Simulation summary

formula, system, functional, remark, result
gas-phase reaction MoH6 + NH3 → MoH5(NH2) + H2, -, transition-state theory on CCSD(T)//PBE0-D3(BJ), not checked against measurements; the reactants first form a complex; the barrier from the reactants' complex may be much higher, log10 of the pseudo-first-order rate constant in s⁻¹ at 100 Pa of co-reactant and 200 °C 6.0; log10 of the pseudo-first-order rate constant in s⁻¹ at 100 Pa of co-reactant and 300 °C 5.6; log10 of the pseudo-first-order rate constant in s⁻¹ at 100 Pa of co-reactant and 400 °C 5.3
gas-phase reaction Ru(EtCp)(dmpd) + H2 → Ru(dmpd)H + EtCpH, "dmpd: 2,4-dimethylpentadienyl", transition-state theory on PBE0-D3(BJ), not checked against measurements; the saddle lies below the separated products; oxidative addition wasn't searched, log10 of the pseudo-first-order rate constant in s⁻¹ at 100 Pa of co-reactant and 200 °C -20.8; log10 of the pseudo-first-order rate constant in s⁻¹ at 100 Pa of co-reactant and 300 °C -15.3; log10 of the pseudo-first-order rate constant in s⁻¹ at 100 Pa of co-reactant and 400 °C -11.4
gas-phase reaction B(NEtMe)3 + NH3 → B(NH2)(NEtMe)2 + HNEtMe, -, transition-state theory on ωB97M-V//PBE0-D3(BJ), not checked against measurements; the barrier from the reactants' complex may be much higher, log10 of the pseudo-first-order rate constant in s⁻¹ at 100 Pa of co-reactant and 200 °C -11.2; log10 of the pseudo-first-order rate constant in s⁻¹ at 100 Pa of co-reactant and 300 °C -8.9; log10 of the pseudo-first-order rate constant in s⁻¹ at 100 Pa of co-reactant and 400 °C -7.2
gas-phase reaction Hf(OMe)4 + H2S → Hf(OMe)3(SH) + MeOH, -, transition-state theory on ωB97M-V//PBE0-D3(BJ), not checked against measurements; the saddle lies below the separated products; the barrier from the reactants' complex may be much higher, log10 of the pseudo-first-order rate constant in s⁻¹ at 100 Pa of co-reactant and 200 °C 1.0; log10 of the pseudo-first-order rate constant in s⁻¹ at 100 Pa of co-reactant and 300 °C 1.4; log10 of the pseudo-first-order rate constant in s⁻¹ at 100 Pa of co-reactant and 400 °C 1.7
gas-phase reaction Si(OMe)4 + H2S → Si(OMe)3(SH) + MeOH, -, transition-state theory on r2SCAN-D4//PBE0-D3(BJ), not checked against measurements; the barrier from the reactants' complex may be much higher, log10 of the pseudo-first-order rate constant in s⁻¹ at 100 Pa of co-reactant and 200 °C -11.1; log10 of the pseudo-first-order rate constant in s⁻¹ at 100 Pa of co-reactant and 300 °C -8.8; log10 of the pseudo-first-order rate constant in s⁻¹ at 100 Pa of co-reactant and 400 °C -7.2
gas-phase reaction SiCl4 + HF → SiFCl3 + HCl, -, transition-state theory on ωB97M(2)//PBE0-D3(BJ), not checked against measurements; the barrier from the reactants' complex may be much higher, log10 of the pseudo-first-order rate constant in s⁻¹ at 100 Pa of co-reactant and 200 °C -10.7; log10 of the pseudo-first-order rate constant in s⁻¹ at 100 Pa of co-reactant and 300 °C -8.2; log10 of the pseudo-first-order rate constant in s⁻¹ at 100 Pa of co-reactant and 400 °C -6.5
gas-phase reaction HfBr4 + H2S → HfBr3(SH) + HBr, -, transition-state theory on PBE0-D3(BJ), not checked against measurements; the saddle lies below the separated products; the barrier from the reactants' complex may be much higher, log10 of the pseudo-first-order rate constant in s⁻¹ at 100 Pa of co-reactant and 200 °C -3.0; log10 of the pseudo-first-order rate constant in s⁻¹ at 100 Pa of co-reactant and 300 °C -1.9; log10 of the pseudo-first-order rate constant in s⁻¹ at 100 Pa of co-reactant and 400 °C -1.1
gas-phase reaction WOCl4 + H2 → W(O)HCl3 + HCl, -, transition-state theory on ωB97M-V//PBE0-D3(BJ), not checked against measurements, log10 of the pseudo-first-order rate constant in s⁻¹ at 100 Pa of co-reactant and 200 °C -13.2; log10 of the pseudo-first-order rate constant in s⁻¹ at 100 Pa of co-reactant and 300 °C -10.2; log10 of the pseudo-first-order rate constant in s⁻¹ at 100 Pa of co-reactant and 400 °C -8.0
gas-phase reaction MoBr4 + H2 → MoHBr3 + HBr, -, transition-state theory on ωB97M(2)//ωB97M-V, not checked against measurements; oxidative addition wasn't searched, log10 of the pseudo-first-order rate constant in s⁻¹ at 100 Pa of co-reactant and 200 °C -9.1; log10 of the pseudo-first-order rate constant in s⁻¹ at 100 Pa of co-reactant and 300 °C -6.6; log10 of the pseudo-first-order rate constant in s⁻¹ at 100 Pa of co-reactant and 400 °C -4.9
gas-phase reaction InMe2Cl + NH3 → InMeCl(NH2) + CH4, -, transition-state theory on ωB97M-V//PBE0-D3(BJ), not checked against measurements; the barrier from the reactants' complex may be much higher, log10 of the pseudo-first-order rate constant in s⁻¹ at 100 Pa of co-reactant and 200 °C -7.1; log10 of the pseudo-first-order rate constant in s⁻¹ at 100 Pa of co-reactant and 300 °C -5.4; log10 of the pseudo-first-order rate constant in s⁻¹ at 100 Pa of co-reactant and 400 °C -4.1
the gas-phase reaction AlBr3 + H2S → AlBr2(SH) + HBr, -, transition-state theory on ωB97M-V, not checked against measurements; the saddle lies below the separated products; the barrier from the reactants' complex may be much higher, log10 of the pseudo-first-order rate constant in s⁻¹ at 100 Pa of co-reactant and 200 °C 0.5; log10 of the pseudo-first-order rate constant in s⁻¹ at 100 Pa of co-reactant and 300 °C 0.9; log10 of the pseudo-first-order rate constant in s⁻¹ at 100 Pa of co-reactant and 400 °C 1.2
gas-phase reaction RuF5 + SiH4 → RuHF4 + SiH3F, -, transition-state theory on ωB97M-V//PBE0-D3(BJ), not checked against measurements; the reactants first form a complex; oxidative addition wasn't searched; at the collision or kT/h limit, log10 of the pseudo-first-order rate constant in s⁻¹ at 100 Pa of co-reactant and 300 °C 6.8
the gas-phase reaction Fe(Me-amd)3 + H2O → Fe(OH)(Me-amd)2 + HMe-amd, "Me-amd: N,N'-dimethylacetamidinato", transition-state theory on r2SCAN-D4//PBE0-D3(BJ), not checked against measurements; the saddle lies below the separated products; a ground state's spin is unsure; the barrier from the reactants' complex may be much higher, log10 of the pseudo-first-order rate constant in s⁻¹ at 100 Pa of co-reactant and 200 °C 1.0; log10 of the pseudo-first-order rate constant in s⁻¹ at 100 Pa of co-reactant and 300 °C 1.0; log10 of the pseudo-first-order rate constant in s⁻¹ at 100 Pa of co-reactant and 400 °C 1.0
the gas-phase reaction Te(SiMe3)2 + H2O → Te(SiMe3)(OH) + SiHMe3, -, transition-state theory on ωB97M(2)//PBE0-D3(BJ), not checked against measurements; the barrier from the reactants' complex may be much higher, log10 of the pseudo-first-order rate constant in s⁻¹ at 100 Pa of co-reactant and 200 °C -31.7; log10 of the pseudo-first-order rate constant in s⁻¹ at 100 Pa of co-reactant and 300 °C -25.6; log10 of the pseudo-first-order rate constant in s⁻¹ at 100 Pa of co-reactant and 400 °C -21.4
gas-phase reaction BH3 + NH3 → BH2(NH2) + H2, -, transition-state theory on ωB97M(2)//PBE0-D3(BJ), not checked against measurements; the barrier from the reactants' complex may be much higher, log10 of the pseudo-first-order rate constant in s⁻¹ at 100 Pa of co-reactant and 200 °C -0.8; log10 of the pseudo-first-order rate constant in s⁻¹ at 100 Pa of co-reactant and 300 °C -0.1; log10 of the pseudo-first-order rate constant in s⁻¹ at 100 Pa of co-reactant and 400 °C 0.4
the gas-phase reaction SiH2Me2 + H2O → SiHMe2(OH) + H2, -, transition-state theory on ωB97M-V//PBE0-D3(BJ), not checked against measurements; the barrier from the reactants' complex may be much higher, log10 of the pseudo-first-order rate constant in s⁻¹ at 100 Pa of co-reactant and 200 °C -13.5; log10 of the pseudo-first-order rate constant in s⁻¹ at 100 Pa of co-reactant and 300 °C -10.6; log10 of the pseudo-first-order rate constant in s⁻¹ at 100 Pa of co-reactant and 400 °C -8.6